## amorphous oxide of In and Zn in the atomic ratio 5:1, O atom (bonded to 4 In at 2.13 to 2.23 Å) (the lower in coupling of 2 such), defect-free, quenched sample 3
r²SCAN results
remark: such values missed their lab check; a learned potential made the glass; the sign means little, as η is near 1
¹⁷O quadrupolar coupling constant C_Q: -1.79 MHz
quadrupolar asymmetry: 1

## amorphous In2O3, O atom (bonded to 3 In; 3.43 Å from the defect) at an O vacancy (charge +2; the missing O was bonded to 3 In; nearest metals In at 2.2 Å, In at 2.3 Å, In at 2.4 Å, In at 3.1 Å and In at 3.2 Å)
LAK on r2SCAN geometries results
remark: such values missed their lab check; a learned potential made the glass
¹⁷O quadrupolar coupling constant C_Q: 4.26 MHz

## amorphous In-Ga oxide (In:Ga = 1:1), O atom (bonded to 3 Ga at 1.85 to 1.95 Å), defect-free, quenched sample 5
r²SCAN results
remark: such values missed their lab check; a learned potential made the glass
¹⁷O quadrupolar coupling constant C_Q: 5.23 MHz
quadrupolar asymmetry: 0.58

## amorphous In-Ga-Zn-O (In:Ga:Zn = 1:1:2), O atom (bonded to 2 Ga and 1 Zn; 3.12 Å from the defect) at interstitial H (charge -1; as H on metal; nearest metals Zn at 1.7 Å, Ga at 1.7 Å, Zn at 2.6 Å, Ga at 3.2 Å and In at 3.3 Å)
HSE06 on r2SCAN geometries results
remark: such values missed their lab check; a learned potential made the glass; usually not the lowest form at this charge; includes a lasting rearrangement of the glass; the sign means little, as η is near 1
¹⁷O quadrupolar coupling constant C_Q: 3.14 MHz

## amorphous In-Ga-Zn oxide (In:Ga:Zn = 3:2:1), O atom (bonded to 2 In and 2 Ga; 2.82 Å from the defect) at an O vacancy with one H 3.5 Å away (charge -1; as H on metal; the missing O was bonded to 1 Ga and 3 Zn; the metals nearest to the vacant site are Zn at 1.5 Å, Ga at 1.7 Å, Zn at 2.0 Å, In at 3.3 Å and Ga at 3.5 Å)
HSE06 on r2SCAN geometries results
remark: such values missed their lab check; a learned potential made the glass; metals trap two of the electrons, and in HSE06 such forms are almost never as stable as charge +1
¹⁷O quadrupolar coupling constant C_Q: 2.64 MHz

## amorphous Ga-Zn oxide (Ga:Zn = 1:5), O atom (bonded to 1 Ga and 3 Zn at 1.90 to 2.15 Å), defect-free, quenched sample 7
r²SCAN results
remark: such values missed their lab check; a learned potential made the glass; the sign means little, as η is near 1
¹⁷O quadrupolar coupling constant C_Q: 2.83 MHz
quadrupolar asymmetry: 0.93

## amorphous In-Ga-Zn oxide (In:Ga:Zn = 1:4:1), O atom (bonded to 3 Ga; 2.89 Å from the defect) at an O vacancy holding two H (charge +2; as one H on metal and a hydroxyl; the missing O was bonded to 2 Ga and 1 Zn; nearest metals Ga at 1.8 Å, Ga at 1.9 Å, Zn at 2.6 Å, Ga at 2.9 Å and Ga at 3.7 Å)
HSE06 on r2SCAN geometries results
remark: such values missed their lab check; a learned potential made the glass
¹⁷O quadrupolar coupling constant C_Q: 6.50 MHz

## amorphous oxide of In and Ga in the atomic ratio 3:1, O atom (bonded to 4 In; 2.98 Å from the defect) at interstitial H (charge +1; as a hydroxyl; nearest metals Ga at 2.4 Å, In at 2.6 Å, In at 2.7 Å, In at 2.8 Å and In at 3.1 Å)
HSE06 on r2SCAN geometries results
remark: such values missed their lab check; a learned potential made the glass
¹⁷O quadrupolar coupling constant C_Q: 2.91 MHz

## amorphous In-Ga-Zn-O (In:Ga:Zn = 2:1:3), O atom (bonded to 1 Ga and 2 Zn at 1.79 to 1.94 Å), defect-free, quenched sample 4
r²SCAN results
remark: such values missed their lab check; a learned potential made the glass
¹⁷O quadrupolar coupling constant C_Q: 4.57 MHz
quadrupolar asymmetry: 0.44

## amorphous oxide of In and Zn in the atomic ratio 1:3, O atom (bonded to 1 In and 3 Zn; 2.77 Å from the defect) at interstitial H (charge -1; as a hydroxyl; nearest metals Zn at 2.3 Å, Zn at 2.4 Å, Zn at 2.4 Å, In at 2.7 Å and Zn at 2.8 Å)
r²SCAN results
remark: such values missed their lab check; a learned potential made the glass; it may ionize in a larger cell; metals trap two of the electrons, and in HSE06 such forms are almost never as stable as charge +1; includes a lasting rearrangement of the glass
¹⁷O quadrupolar coupling constant C_Q: 3.00 MHz
quadrupolar asymmetry: 0.75

## amorphous In-Ga-Zn-O (In:Ga:Zn = 4:1:1), O atom (of a hydroxyl; neighbours Ga at 1.91 Å (which has 4 O), In at 2.28 Å (5 O), In at 2.61 Å (6 O); H at 0.970 Å; 0.97 Å from the defect) at interstitial H (charge -1; as a hydroxyl; nearest metals Ga at 2.4 Å, In at 2.7 Å, In at 2.7 Å, In at 2.9 Å and In at 3.1 Å)
HSE06 on r2SCAN geometries results
remark: such values missed their lab check; a learned potential made the glass; metals trap two of the electrons, and in HSE06 such forms are almost never as stable as charge +1; includes a lasting rearrangement of the glass
¹⁷O quadrupolar coupling constant C_Q: -6.69 MHz
quadrupolar asymmetry: 0.80

## amorphous oxide of Ga and Zn in the atomic ratio 1:2, O atom (neighbours Zn at 1.95 Å (which has 4 O), Zn at 1.95 Å (4 O), Zn at 1.99 Å (3 O), Zn at 2.06 Å (4 O); 2.98 Å from the defect) at an O vacancy (charge 0; the missing O was bonded to 1 Ga and 2 Zn; nearest metals Zn at 1.3 Å, Ga at 1.6 Å, Zn at 1.7 Å, Zn at 3.4 Å and Ga at 3.5 Å)
LAK on r2SCAN geometries results
remark: such values missed their lab check; a learned potential made the glass
¹⁷O quadrupolar coupling constant C_Q: 3.44 MHz
quadrupolar asymmetry: 0.73

## amorphous oxide of Ga and Zn in the atomic ratio 5:1, O atom (bonded to 2 Ga and 2 Zn; 3.66 Å from the defect) at an O vacancy (charge +2; the missing O was bonded to 2 Ga and 1 Zn; nearest metals Zn at 2.2 Å, Ga at 2.4 Å, Ga at 2.9 Å, Zn at 3.3 Å and Ga at 3.3 Å)
r²SCAN results
remark: such values missed their lab check; a learned potential made the glass; includes a lasting rearrangement of the glass
¹⁷O quadrupolar coupling constant C_Q: -1.87 MHz
quadrupolar asymmetry: 0.82

## a-InGaZnO4 cooled at a rate of 3 × 10¹² K/s, O atom (bonded to 2 In, 1 Ga and 1 Zn; to 2 In and 1 Ga without the defect; 2.47 Å from the defect) at interstitial H (charge -1; as a hydroxyl; nearest metals Ga at 2.4 Å, Zn at 2.4 Å, In at 2.5 Å, In at 2.8 Å and Ga at 3.3 Å)
HSE06 on r2SCAN geometries results
remark: such values missed their lab check; a learned potential made the glass; it may ionize in a larger cell; metals trap two of the electrons, and in HSE06 such forms are almost never as stable as charge +1; includes a lasting rearrangement of the glass
¹⁷O quadrupolar coupling constant C_Q: 1.73 MHz

## amorphous oxide of In and Ga in the atomic ratio 1:5, O atom (bonded to 3 Ga; 2.73 Å from the defect) at an O vacancy holding one H (charge -1; as H on metal; the missing O was bonded to 3 Ga; nearest metals Ga at 1.4 Å, Ga at 1.9 Å, Ga at 2.0 Å, Ga at 3.2 Å and Ga at 3.5 Å)
HSE06 on r2SCAN geometries results
remark: such values missed their lab check; a learned potential made the glass; metals trap two of the electrons, and in HSE06 such forms are almost never as stable as charge +1
¹⁷O quadrupolar coupling constant C_Q: 5.46 MHz

## amorphous In-Ga-Zn oxide (In:Ga:Zn = 1:3:6), O atom (bonded to 2 Ga and 2 Zn; 2.59 Å from the defect) at an O vacancy with one H 4.0 Å away (charge -1; as H on metal; the missing O was bonded to 2 Ga and 2 Zn; the metals nearest to the vacant site are Ga at 1.3 Å, Zn at 1.8 Å, Zn at 2.0 Å, Zn at 3.1 Å and Ga at 3.6 Å)
HSE06 on r2SCAN geometries results
remark: such values missed their lab check; a learned potential made the glass; metals trap two of the electrons, and in HSE06 such forms are almost never as stable as charge +1; includes a lasting rearrangement of the glass
¹⁷O quadrupolar coupling constant C_Q: 4.28 MHz

## amorphous In-Ga-Zn-O (In:Ga:Zn = 2:3:1), O atom (bonded to 3 In and 1 Ga at 1.90 to 2.25 Å), defect-free, quenched sample 8
HSE06 on r2SCAN geometries results
remark: such values missed their lab check; a learned potential made the glass
¹⁷O quadrupolar coupling constant C_Q: 2.59 MHz

## glassy Ga2O3, O atom (bonded to 4 Ga; to 3 Ga without the defect; 2.59 Å from the defect) at an O vacancy holding two H (charge 0; as two H on metals; the missing O was bonded to 3 Ga; nearest metals Ga at 1.8 Å, Ga at 1.9 Å, Ga at 2.0 Å, Ga at 2.8 Å and Ga at 3.2 Å)
r²SCAN results
remark: such values missed their lab check; a learned potential made the glass
¹⁷O quadrupolar coupling constant C_Q: -4.05 MHz
quadrupolar asymmetry: 0.87

## amorphous Ga-Zn oxide (Ga:Zn = 1:1), O atom (bonded to 4 Zn; 2.58 Å from the defect) at interstitial H (charge +1; as a hydroxyl; nearest metals Zn at 2.2 Å, Ga at 2.3 Å, Zn at 2.4 Å, Zn at 2.6 Å and Ga at 2.6 Å)
LAK on r2SCAN geometries results
remark: such values missed their lab check; a learned potential made the glass; the sign means little, as η is near 1
¹⁷O quadrupolar coupling constant C_Q: 2.00 MHz

## amorphous oxide of In and Zn in the atomic ratio 1:2, O atom (bonded to 1 In and 3 Zn; 3.60 Å from the defect) at interstitial H (charge -1; as a hydroxyl; nearest metals Zn at 2.2 Å, Zn at 2.4 Å, Zn at 2.5 Å, In at 2.7 Å and In at 2.7 Å)
LAK on r2SCAN geometries results
remark: such values missed their lab check; a learned potential made the glass; metals trap two of the electrons, and in HSE06 such forms are almost never as stable as charge +1; includes a lasting rearrangement of the glass
¹⁷O quadrupolar coupling constant C_Q: -1.73 MHz

## amorphous oxide of In and Zn in the atomic ratio 2:1, O atom (bonded to 4 In; 3.66 Å from the defect) at an O vacancy holding two H (charge +2; as one H on metal and a hydroxyl; the missing O was bonded to 1 In and 2 Zn; nearest metals Zn at 1.7 Å, In at 2.1 Å, Zn at 2.5 Å, In at 3.4 Å and In at 3.5 Å)
HSE06 on r2SCAN geometries results
remark: such values missed their lab check; a learned potential made the glass
¹⁷O quadrupolar coupling constant C_Q: 3.13 MHz

## amorphous In-Ga-Zn oxide (In:Ga:Zn = 3:1:1), O atom (bonded to 3 In and 1 Zn; 3.78 Å from the defect) at interstitial H (charge -1; as a hydroxyl; nearest metals In at 2.4 Å, In at 2.7 Å, In at 2.7 Å, In at 3.0 Å and Ga at 3.2 Å)
LAK on r2SCAN geometries results
remark: such values missed their lab check; a learned potential made the glass; the structure isn't a minimum in HSE06; it may ionize in a larger cell; metals trap two of the electrons, and in HSE06 such forms are almost never as stable as charge +1
¹⁷O quadrupolar coupling constant C_Q: -2.50 MHz

## amorphous oxide of In and Zn in the atomic ratio 1:1, O atom (bonded to 2 In and 2 Zn at 1.96 to 2.23 Å), defect-free, quenched sample 7
r²SCAN results
remark: such values missed their lab check; a learned potential made the glass
¹⁷O quadrupolar coupling constant C_Q: 4.79 MHz
quadrupolar asymmetry: 0.41

## amorphous oxide of In and Zn in the atomic ratio 1:5, O atom (bonded to 4 Zn; 3.63 Å from the defect) at an O vacancy (charge +2; the missing O was bonded to 4 Zn; nearest metals Zn at 2.0 Å, Zn at 2.1 Å, Zn at 2.3 Å, Zn at 2.5 Å and Zn at 3.3 Å)
r²SCAN results
remark: such values missed their lab check; a learned potential made the glass; includes a lasting rearrangement of the glass
¹⁷O quadrupolar coupling constant C_Q: -2.65 MHz
quadrupolar asymmetry: 0.59